First-principles data

compound	theory	remark	E − E$_{bcc}$ [meV atom⁻¹]
hcp Rb	PW91	doubtful: it includes the strain energy of another functional's geometry	3.88